TaFeTe4 (space group Pmn21, orthorhombic) by r²SCAN+rVV10 -> total DOS at the Fermi energy calculated with SOC 0.31 per eV per atom
Y2In3Sn3 (space group Pmmm) by r2SCAN meta-GGA -> total DOS at the Fermi energy calculated with SOC 0.43 per eV per atom
SnPdGe (space group F-43m, cubic) by r2SCAN meta-GGA -> total DOS at the Fermi energy calculated with SOC 0.35 per eV per atom
Ga3Pt4TaCa2 (space group P-4m2, tetragonal) by r2SCAN meta-GGA -> total DOS at the Fermi energy calculated with SOC 0.47 per eV per atom
Yb3CsSe4 (space group P63/mmc, hexagonal) by r²SCAN+rVV10 -> total DOS at the Fermi energy calculated with SOC 1.40 per eV per atom
Au2PtMg4 (space group R-3m, rhombohedral) by r2SCAN meta-GGA -> total DOS at the Fermi energy calculated with SOC 0.29 per eV per atom
CrHfP (space group P-62m, hexagonal) by r2SCAN meta-GGA -> total DOS at the Fermi energy calculated with SOC 0.46 per eV per atom, cohesive energy Ec including the spin-orbit interaction 5.20 eV atom⁻¹
Ni2LaCaSb2 (space group P63/mmc, hexagonal) by r2SCAN meta-GGA -> total DOS at the Fermi energy calculated with SOC 0.46 per eV per atom
Ga3Hf10Sb3 (space group P-62m, hexagonal) by r2SCAN meta-GGA -> total DOS at the Fermi energy calculated with SOC 0.45 per eV per atom
RhNbTa2 (space group Fm-3m, cubic) by r2SCAN meta-GGA -> total DOS at the Fermi energy calculated with SOC 0.48 per eV per atom, cohesive energy Ec including the spin-orbit interaction 6.96 eV atom⁻¹
Au6AgV (space group P4/mmm, tetragonal) by r2SCAN meta-GGA -> total DOS at the Fermi energy calculated with SOC 0.64 per eV per atom
PtSrGe (space group I41md, tetragonal) by r2SCAN meta-GGA -> total DOS at the Fermi energy calculated with SOC 0.35 per eV per atom
Pt4RhNi3 (space group I4/mmm, tetragonal) by r2SCAN meta-GGA -> total DOS at the Fermi energy calculated with SOC 1.15 per eV per atom, cohesive energy Ec including the spin-orbit interaction 5.03 eV atom⁻¹
IrMg2Y (space group Pnma, orthorhombic) by r2SCAN meta-GGA -> total DOS at the Fermi energy calculated with SOC 0.58 per eV per atom, cohesive energy Ec including the spin-orbit interaction 3.98 eV atom⁻¹
Au3PtBa (space group P63/mmc, hexagonal) by r2SCAN meta-GGA -> total DOS at the Fermi energy calculated with SOC 0.33 per eV per atom
CuHf6Te2 (space group P-62m, hexagonal) by r2SCAN meta-GGA -> total DOS at the Fermi energy calculated with SOC 0.40 per eV per atom
SnAuLa2 (space group Amm2, orthorhombic) by r2SCAN meta-GGA -> total DOS at the Fermi energy calculated with SOC 0.77 per eV per atom
PtCu5Zn6 (space group Cmmm) by r2SCAN meta-GGA -> total DOS at the Fermi energy calculated with SOC 0.27 per eV per atom, cohesive energy Ec including the spin-orbit interaction 2.97 eV atom⁻¹
ReNbNa2O6 (space group P21/c, monoclinic) by r2SCAN meta-GGA -> total DOS at the Fermi energy calculated with SOC 0.24 per eV per atom
Sn3BiTe4 (space group R-3m, rhombohedral) by r²SCAN+rVV10 -> total DOS at the Fermi energy calculated with SOC 0.46 per eV per atom
EuSn3 (space group Pm-3m) by r2SCAN meta-GGA -> total DOS at the Fermi energy calculated with SOC 0.32 per eV per atom
MnPt5Ga (space group P4/mmm) by r2SCAN meta-GGA -> total DOS at the Fermi energy calculated with SOC 0.73 per eV per atom
MnVTa (space group Imma, orthorhombic) by r2SCAN meta-GGA -> total DOS at the Fermi energy calculated with SOC 0.52 per eV per atom, cohesive energy Ec including the spin-orbit interaction 5.30 eV atom⁻¹
SnPd2Ge (space group Pmc21, orthorhombic) by r2SCAN meta-GGA -> total DOS at the Fermi energy calculated with SOC 0.27 per eV per atom
Pd7P2Te (space group I4/mmm, tetragonal) by r2SCAN meta-GGA -> total DOS at the Fermi energy calculated with SOC 0.55 per eV per atom
Ir2SmBa3O9 (space group P63/mmc, hexagonal) by r2SCAN meta-GGA (remark: 4f levels left out) -> total DOS at the Fermi energy calculated with SOC 0.32 per eV per atom
AlAu6Sr (space group R-3m, rhombohedral) by r2SCAN meta-GGA -> total DOS at the Fermi energy calculated with SOC 0.20 per eV per atom
AlZnPt2Co2Hf2 (space group P-4m2, tetragonal) by r2SCAN meta-GGA -> total DOS at the Fermi energy calculated with SOC 0.27 per eV per atom, cohesive energy Ec including the spin-orbit interaction 5.35 eV atom⁻¹
LaZrAu2Ga2 (space group P-6m2) by r2SCAN meta-GGA -> total DOS at the Fermi energy calculated with SOC 0.60 per eV per atom
Mg3Pd2Au (space group P4/mmm) by r2SCAN meta-GGA -> total DOS at the Fermi energy calculated with SOC 0.34 per eV per atom
Sn2Ba (space group P-3m1, trigonal) by r2SCAN meta-GGA -> total DOS at the Fermi energy calculated with SOC 0.03 per eV per atom
Pt3PdB2 (space group Pm, monoclinic) by r2SCAN meta-GGA -> total DOS at the Fermi energy calculated with SOC 0.23 per eV per atom